Computed values

When Tl1 V5 [Cmmm] is calculated with optB88-vdW, the density of states within about 0.4 eV of the Fermi energy is 0.950 states/eV per atom.

When an atomically thin sheet of Mn1 S2 [P-3m1] (1 ML) is calculated with SCAN+rVV10, the maximum local spin moment is 3.107 μB.

We ran HSE06 on As at the Ge position in Ge1 Si11 [R3] (1-in-4 replacement) and found that its calculated maximum bandgap in the neighbourhood of the Fermi energy is 0.807 eV and its calculated E_LUMO − E_HOMO is 0.000 eV.

When In1 Pd4 Sc2 Y1 [R-3m] is calculated with LDA, the density of states within about 0.2 eV of the Fermi energy is 0.576 states/eV per atom.

When an atomically thin sheet of Ga2 S1 Se1 [Pmn21] (2 ML) is calculated with rVV10, the energy of cleavage is 0.32 J/m^2.

We ran r2SCAN on neutral interstitial O in As4 Ca1 In2 Sr2 [P-1] (calculated in a cell of 36 atoms) and found that its maximum host-atom displacement Δr_max is 0.363 angstrom.

We ran HSE06 on a neutral native Pb interstitial in Co1 O6 Pb1 Ru1 [P312] (calculated in a cell of 27 atoms) and found that its net magnetic moment of the simulation cell (spin only) is 7 μB and its maximum local spin moment is 1.575 μB.

When a (100) film of CaZn2GaAl (about 10 Å thick ({100} on the underlying tetragonal axes), with Sn for the outermost Al) is calculated with PBEsol, the nearest-neighbor distance averaged over all atoms is 2.638 angstrom, the vertical distance between the top and bottom atoms is 8.788 angstrom and the separation between a replacement atom and the closest atom in the rest of the thin film is 2.698 angstrom.

When an atomically thin sheet of Ge6 Se8 Sn1 [R-3] (2 ML) is calculated with rVV10, the calculated E_g is 0.48 eV.

When a neutral Mo vacancy in Mo1 O4 Zr1 [Cmmm] (calculated in a cell of 24 atoms) is calculated with HSE06, the density of states within about 0.4 eV of the Fermi energy is 0.007 states/eV per atom, the net magnetic moment of the simulation cell (spin only) is 2 μB and the maximum local spin moment is 1.256 μB.

We ran r²SCAN+rVV10 on the (100) surface of WCoPt2 [I4/mmm] (7.5 Å film) and found that its net magnetic moment μ is 0.38 μB per atom.

We ran LDA on a neutral Ti vacancy (next to 3 C, 2 N and 1 O) in C4 N3 O1 Ti8 [R-3m] (calculated in a cell of 32 atoms) and found that its density of states within about 0.4 eV of the Fermi energy is 0.287 states/eV per atom.

We ran PBEsol on Au1 Ca1 Sc1 Te3 [P21/m] and found that its shortest interatomic distance is 2.739 angstrom.

When a neutral Ti antisite on the Co site (site 2 of 4) in Al2 Co8 Ti1 W1 [P3m1] (calculated in a cell of 36 atoms) is calculated with PBEsol+DMFT, the largest local d moment surviving at long times in the paramagnet is 0.501 μB and the largest instantaneous d-shell magnetic moment is 1.617 μB.

When the Cd1 Hg4 S6 Zn1(010) surface [Cm] (12.2 Å slab) is calculated with PBEsol, the E_vac − E_CBM is 4.96 eV.

We ran HISS on the (10-10) surface of MgZrSe2 [P63/mmc] (9.6 Å film) (remark: doubtful) and found that its work function φ is 4.00 eV.

When Hf at the Nb position in Ir2 Mg1 Nb2 [P4/mbm] (1-in-12 replacement) is calculated with HSE06, the density of states within about 0.4 eV of the Fermi energy is 0.403 states/eV per atom.

We ran PBEsol on Mg7 Y1 Zn5 [Cm] and found that its density of states within about 0.4 eV of the Fermi energy is 0.332 states/eV per atom.

When Co8 In1 [I4/mmm] is calculated with HSE06, the calculated E_g is 0.00 eV.

When a neutral Ge antisite on the Au site (5-fold site) in Au3 Ge1 Sn4 Sr2 [P-4m2] (pure-element reservoirs, 30-atom supercell) is calculated with HSE06 (remark: doubtful: it includes the strain energy of another functional's geometry), the defect formation energy is 1.36 eV.

When Sb at the Bi position in Ba2 Bi2 In2 P1 [C2/m] (1-in-8 replacement) is calculated with BEEF-vdW, the density of states within about 0.4 eV of the Fermi energy is 0.320 states/eV per atom.

When a slab model of the (10-10) surface of Al3 Cu1 Ni2 Y3 (film thickness ~12 Å, plane indexed on the ordered lattice) is calculated with HSE12, the density of states within about 0.2 eV of the Fermi energy is 0.566 states/eV per atom.

When As1 Bi1 Ni4 Sb2 Zr3 [I222] is calculated with HSE06, the As–neighbour distance averaged over the 8 closest atoms is 2.746 angstrom.

When a neutral S antisite on the Pb site (next to 5 S and 1 Se) in Pb4 S3 Se1 [Fmm2] (calculated in a cell of 32 atoms) is calculated with PBEsol (remark: doubtful: the moment doesn't fit the electron count, so bands are partly filled on this k-mesh), the net magnetic moment of the simulation cell (spin only) is 1.274 μB and the maximum local spin moment is 0.356 μB.